Computed values

compound & space group & case & measured & functional & remark & result \\
\hline
ScNi$_{5}$ & P6/mmm, hexagonal & +6.75% [1-100]/[11-20] shear strain & - & DFT-PBEsol & - & net spin moment 0.2 μB per atom \\
CuAg$_{7}$ & I4/mmm, tetragonal & - & - & DFT-PBEsol & - & atomic volume 16 Å³/atom \\
Pb$_{3}$CdSe$_{4}$ & Amm2, orthorhombic & - & - & TASK & - & median optical transition energy 3.979 eV \\
Pu2C3-type diyttrium tricarbide & - & at 4 GPa & - & DFT-PBEsol & - & density of electronic states g(E) within roughly 0.4 eV on either side of the Fermi level 0.355 states/eV per atom \\
Cs$_{2}$PbTe$_{2}$ & Ibam, orthorhombic & +1.2% (001) biaxial strain & - & DFT-r2SCAN & doubtful & electron effective mass m* 1.44 m0 \\
Ba$_{2}$InBi$_{5}$ & I4mm, tetragonal & - & - & DFT-PBEsol & - & density of electronic states g(E) within roughly 0.2 eV on either side of the Fermi level 0.592 states/eV per atom; Voigt–Reuss–Hill shear modulus 16.57 GPa; E$_{VRH}$ 43.20 GPa; c$_{11}$ 72.83 GPa; c$_{12}$ 21.53 GPa; c$_{13}$ 28.28 GPa \\
Y$_{2}$C$_{3}$N$_{6}$ & R-3c, rhombohedral & +2.4% (0001) biaxial strain & - & DFT-HSE06 & - & lattice strain Δd/d$_{0}$ of the (0001) planes -1.258 % \\
Cu$_{3}$AsS$_{4}$ & P-43m, cubic & -0.8% (001) biaxial strain & - & DFT (LDA) & - & density of electronic states g(E) within roughly 0.2 eV on either side of the Fermi level 0.312 states/eV per atom \\
Rb$_{2}$GeClBr$_{5}$ & I4mm, tetragonal & cell parameters taken from Cs$_{2}$GeClBr$_{5}$ & - & DFT-PBEsol & - & electron effective mass m* 0.39 m0 \\
Cu$_{2}$CdSnSTe$_{3}$ & Cm, monoclinic & - & - & MACE-MPA-0 (machine-learned potential) & - & Voigt–Reuss–Hill shear modulus 15.55 GPa; E$_{VRH}$ 41.70 GPa; Poisson's ratio ν$_{H}$ in the Hill approximation 0.341; polycrystalline longitudinal sound velocity 3.390 km/s; transverse sound velocity v$_{t}$ of the polycrystalline aggregate 1.665 km/s; Debye temperature from elastic constants 182.0 K \\
La$_{3}$Hg$_{2}$Sn$_{4}$ & C2/m, monoclinic & - & - & PET-OMAD-S (machine-learned potential) & - & Voigt–Reuss–Hill shear modulus 24.21 GPa; E$_{VRH}$ 63.19 GPa; Poisson's ratio ν$_{H}$ in the Hill approximation 0.305; polycrystalline longitudinal sound velocity 3.211 km/s; transverse sound velocity v$_{t}$ of the polycrystalline aggregate 1.701 km/s; Debye temperature from elastic constants 185.3 K \\
delta-NbNi$_{3}$ & - & - & - & DFT-PBEsol & - & density of electronic states g(E) within roughly 0.2 eV on either side of the Fermi level 0.650 states/eV per atom \\
Rb$_{3}$Cs$_{3}$Cd$_{6}$AsP$_{5}$ & P31m, trigonal & under uniaxial strain of -2.25% in the [1-100] direction, other dimensions fixed & - & DFT-HSE06 & - & mean nearest-neighbour distance 2.938 angstrom; minimum distance from Cs to its nearest neighbors 3.827 angstrom; longest Cs bond length in the first coordination shell 3.917 angstrom \\
Mo2CoPt2CuAl2 & P-4m2 & - & - & DFT-r2SCAN & doubtful: a missing or small moment may come from starting with too little spin, or none & crystal density 11.06 g/cm3; mean nearest-neighbour distance 2.616 angstrom; lattice parameter a 4.587 angstrom; c-axis lattice parameter 5.412 angstrom; mean distance between the molybdenum site and the 8 closest atoms 2.655 angstrom \\
MgV$_{2}$B$_{6}$ & P6/mmm, hexagonal & - & - & HLE17 & - & density of electronic states g(E) within roughly 0.2 eV on either side of the Fermi level 0.302 states/eV per atom \\
TlAlPAs & I4$_{1}$md, tetragonal & - & - & PBEsol+D3 & - & density of electronic states g(E) within roughly 0.2 eV on either side of the Fermi level 0.368 states/eV per atom \\
AuSn & P4/mmm, tetragonal & - & AuSn (NiAs type, P63/mmc): density 11.6 g/cm³ & DFT-PBEsol & - & lattice parameter a 3.444 angstrom; c-axis lattice parameter 3.568 angstrom; crystal density 12.39 g/cm3; mean nearest-neighbour distance 3.019 angstrom; minimum distance from Au to any other atom 3.019 angstrom \\
Cd$_{3}$Be$_{5}$S$_{4}$Se$_{4}$ & P3m1, trigonal & at 12 GPa & - & MACE-MPA-0 (machine-learned potential) & - & atomic volume 17 Å³/atom \\
Sr10N4SeS3 & P1 & -3% biaxial strain in the (010) plane & - & DFT-HSE06 & - & computed E$_{g}$ 1.7 eV \\
TaPd6Al & P4/mmm & +1% uniaxial strain along [001] & - & DFT-r2SCAN & - & average Poisson strain -0.340 % \\
Hf$_{3}$Ru$_{4}$Sb & R-3m, rhombohedral & - & - & DFT-r2SCAN & - & formation enthalpy -0.7 eV per atom \\
Mo2Ga2C & P63/mmc & -0.8% uniaxial strain along [0001] & - & SevenNet-l3i5 (machine-learned potential) & - & atomic volume 15 Å³/atom \\
SnBr$_{2}$ (tin dibromide) & Pnma, orthorhombic & - & - & rSCAN & doubtful & direction-averaged hole mass m$_{h}$ (harmonic mean) 0.833 m0 \\
CsIBr6 & R-3 & - & - & DD-r2SCANH & - & strong-absorption onset (α = 10 μm⁻¹) 3.466 eV; optical reflectance for 589 nm light 17.45 %; n at 589 nm 2.435; 589 nm extinction coefficient 0.000; n at 193 nm 0.001; 193 nm extinction coefficient 0.879 \\